[RPBE] tungstenite (WS2) (space group P63/mmc), substitutional C on the S site neighboring substitutional C on the S site, 2H polytype, at the measured lattice, charge 0, D3h symmetry, local vibrational mode: the 3rd highest of 5, shared by the defect's C and C, 2-fold degenerate: vibrational frequency in the harmonic approximation = 663 1/cm
[r²SCAN+rVV10] single Sc atom on freestanding 1H-WS2 monolayer with two adjacent S vacancies in the top S layer, where it lands from above, in a periodic sheet of 79 atoms: E_HOMO vs. vacuum level on the side with the atom = -5.01 eV, LUMO energy relative to the vacuum level on the atom's side = -4.30 eV
[DD-PBE0 on HSE06 geometries] diamond-cubic Ge (space group Fd-3m), Mn on Ge's site, at the measured lattice, charge -1, spin 2, about Cs symmetry: summed spin population Σρ(Ge) = -0.14 electrons, summed spin population Σρ(Mn) = 4.13 electrons
[r2SCAN] wurtzite GaN (space group P63mc), substitutional Al on the Ga site neighboring a N self-interstitial, charge 0, C1 symmetry, local vibrational mode: the 5th highest of 6, in a phonon gap (remark: its lab check passed, but had no case like this): isotopic shift in harmonic frequency on replacing the defect's ¹⁴N with ¹⁵N = -0.3 1/cm
[DD-r²SCAN] o-HfO2 (space group Pca21), substitutional C on the O site neighboring substitutional Ta on the Hf site, in its lowest form at each charge (remark: not checked against measurements): lowest principal value of the force dipole tensor at defect charge q = -3, Fermi level at the top of the valence band (positive when it dilates the crystal) = 8.7 eV, intermediate principal value of the elastic dipole tensor (positive = expansive) for charge state -3, Fermi level at the VBM = 12.7 eV, largest elastic dipole eigenvalue at charge -3, Fermi energy at the valence-band maximum (positive if the lattice expands) = 25.7 eV
[RPBE//r²SCAN+rVV10] α-cristobalite SiO2(101) with 4.9 single silanols per nm², reaction O-Si(SiCl3)Cl2* + OH → O-Si(SiCl3)Cl(OH)* + Cl (ligand's substitution by a radical; following O-H* + Si2Cl6 → O-Si(SiCl3)Cl2* + HCl; the grafted Si is bonded to one O of the surface; SiCl3 = trichlorosilyl), 1.63 nm² cell (remark: not checked against measurements; a barrierless path may exist): E(TS) − E(adsorbed reactants) = 0.04 eV, ΔE‡ relative to separated reactants = 0.06 eV, transition-state energy relative to the adsorbed products = 0.72 eV, overall energy barrier including desorption (largest rise from any state to a subsequent one) = 0.06 eV
[r²SCAN+rVV10] ZrO2 with the monoclinic P21/c structure, Sr acceptors on 6.25% of the cation sublattice, O-site vacancies (3.12%) providing charge compensation, clamped to the polar phase's (001) plane at +2% biaxial strain, in its own lowest orientation, one quasi-random Zr30Sr2O62 cell (remark: not checked against measurements; the monoclinic phase is strongly distorted): total energy difference with respect to the Pca2_1 ferroelectric film = -28.1 meV per formula unit
[HSE06] N on O's site near the interface of amorphous Al2O3 on amorphous InGa3Zn2O8, 0.7 Å into the amorphous Al2O3 from interface 1, at a site bonded to 3 Al (remark: one site in one model): net spin magnetic moment in charge state +4 = 1 μB, N–O bond length, the shortest bond of the N atom, in charge state +4 = 1.291 Å, net atomic charge on the N atom from IAO population analysis, charge state +4 = 0.15 e, Hirshfeld spin moment of the N atom carrying the most spin, charge state +4 = 0.58 μB
[HSE06] O on N's site with added H near the interface of Si3N4 on the polar faces of GaN, 3.9 Å into the GaN from interface 1, the Ga face, (0001), of GaN against Si3N4 (remark: one site in one model; shallow levels aren't counted): energetically favoured charge state with E_F at the top of the GaN valence band = 2 e, q (E_F at GaN CBM) = 0.00 e
[rev-vdW-DF2] dissociation of adsorbed CH3NH2 into CH3NH* and H* on Si-terminated Mo5Si3(110) (remark: this method missed its lab check): intrinsic activation energy of the surface step, from the adsorbed reactant = 0.78 eV, apparent activation energy relative to the gas-phase reactant = -0.31 eV
[HSE06] normal spinel MgAl2O4, substitutional Pd on the Al site (remark: less sure for a partly filled d or f shell; the host's gap may be too narrow): triple acceptor level (2-/3-) above E_v = 6.43 eV, triple acceptor level (2-/3-) below E_c = 0.75 eV
[r2SCAN] gallium vacancy near the interface of Si3N4 with the two polar faces of Al0.25Ga0.75N, 0.7 Å into the Al0.25Ga0.75N from interface 1, the metal face, (0001), of Al0.25Ga0.75N against Si3N4, at a site bonded to 4 N (remark: one site in one model; shallow levels aren't counted; includes a wider rearrangement of the stack): energetically favoured charge state with E_F at the top of the Al0.25Ga0.75N valence band = 1 e, q (E_F at Al0.25Ga0.75N CBM) = -3 e
[TASK] a Si vacancy near the interface of Si4O5N2 on Si(001), 3.4 Å into the Si from interface 1 (remark: one site in one model; a nearby site is lower; a lower state of another sort isn't counted; a broken-symmetry spin state; the same calculation in HSE06 missed its lab check): E_t − E_v (0/-1), Si = 0.54 eV
[HSE06] an O vacancy in amorphous In-La oxide (In:La = 5:1), mean over sites (remark: a learned potential made the glass; not checked against measurements): minimum single-hop barrier for vacancy migration, q = +2 = 0.36 eV
[r²SCAN+rVV10//rev-vdW-DF2] reaction SiCl* + H* → HCl* + Si* on Si/Ti-terminated Ti5Si3(0001) (remark: not checked against measurements; run without spin, with rev-vdW-DF2's change with spin added; the program warned about an electronic state): reaction energy for separately adsorbed reactants and products = 2.28 eV
[r²SCAN+rVV10] non-polar orthorhombic (Pbcn) HfO2 with Y on 6.25% of the cation sites and compensating vacancies on 1.56% of the O sites, with the dopants filling adjacent cation planes in turn, normal to the polar phase's c axis, stress-free, Hf30Y2O63 cell (remark: not checked against measurements): relative energy with respect to the ferroelectric Pca2_1 phase = 80.3 meV per formula unit
[r²SCAN ΔSCF] CuAu-type In0.5Ga0.5As, substitutional Si on the In site neighboring a missing Ga atom, In and Ga in alternate (001) planes (the real alloy is mostly random), charge -2, atom: As with 1 Si at 2.36 Å, 1 Ga at 2.49 Å and 1 In at 2.63 Å, 2.4 Å from the defect (remark: such values missed their lab check; one k-point can split like atoms by about 0.3 eV): As 3d core-level shift relative to the perfect crystal = -0.56 eV, As 3d initial-state CLS vs. defect-free bulk = -0.60 eV, screening contribution to the As 3d binding-energy shift with respect to the pristine crystal = 0.04 eV
[r2SCAN] amorphous In-Ga-Zn oxide (In:Ga:Zn = 3:1:1), O atom (bonded to 2 In and 1 Zn at 1.89 to 2.12 Å), defect-free, quenched sample 5 (remark: such values missed their lab check; a learned potential made the glass; the sign means little, as η is near 1): oxygen-17 quadrupolar coupling C_Q = -5.18 MHz, asymmetry parameter η of the electric field gradient tensor = 0.96
[r²SCAN+rVV10//rev-vdW-DF2] CHCHCC* dissociation to CCHCC* + H* on the RuAl(110) surface exposing both Al and Ru (remark: not checked against measurements; the slab's lower magnetic state isn't used): reaction energy for separately adsorbed reactants and products = -0.01 eV
[RPBE//rev-vdW-DF2] the reaction SiClI* → SiCl* + I* on Si-terminated HfSi(210) (axes b < c < a): intrinsic activation energy of the surface step, from the adsorbed reactant = 0.13 eV
[optB88-vdW//rev-vdW-DF2] reaction Co(iPr-dad)2* → Co(CH3CH(CH3)NCHCNCH(CH3)CH3)(iPr-dad)* + H* on Co/Si-terminated CoSi(100) precovered with 5.1 Cl per nm², 1.56 nm² cell, iPr-dad: 1,4-diisopropyl-1,4-diazabutadiene (remark: the same calculation in rev-vdW-DF2 missed its lab check on clean surfaces' barriers; the barrier may be far too high, as the path may not begin at the reactant's lowest pose; any barrier to entering the layer is left out): apparent activation energy relative to the gas-phase reactant = -1.47 eV
[r2SCAN] 4H-SiC (space group P63mc), O on C's site next to a vacancy of C, on the hexagonal site of C and the quasi-cubic site of C, net spin 0 μB at charge 0 and 1 μB at charge -1, in a metastable form at charge 0 (remark: such energies were too low in their lab check): optical ionization energy (vertical) for electron detrapping from charge -1 = 0.47 eV, E_em for hole capture at q = -1 (vertical, if radiative) = 2.14 eV
[harmonic transition-state theory on r²SCAN+rVV10//rev-vdW-DF2] elementary step Si2H6* → SiH3SiH2* + H* on tetragonal MoSi2(112) (Si termination) with PF3 pre-adsorbed at 4.0 per nm², 1.24 nm² cell (remark: the same calculation in rev-vdW-DF2 missed its lab check on clean surfaces' barriers; the surface itself rearranges; the layer rearranges into a lower form than its reference; an adsorbed state may be short-lived; the layer has a lower arrangement that the search missed; counts from the reactant's rearranged layer; the top may be too high, as its layer is in a higher form than the reactant's; the search may have missed a lower arrangement of the layer): log10 of the forward rate coefficient in s⁻¹ at 200 °C = 7.4, log10 of the forward rate coefficient in s⁻¹ at 300 °C = 8.2, log10 of the forward rate coefficient in s⁻¹ at 400 °C = 8.7
[binary-encounter-Bethe (BEB) theory on G0W0 levels//ωB97X-D3(BJ)] gaseous Ta(SiH3)F4, name: tetrafluoro(silyl)tantalum (remark: not checked against measurements): total electron impact ionisation cross-section at 100 eV = 12.7 Å², total electron impact ionisation cross-section at 200 eV = 10.9 Å², total electron impact ionisation cross-section at 500 eV = 6.89 Å², total electron impact ionisation cross-section at 1000 eV = 4.31 Å²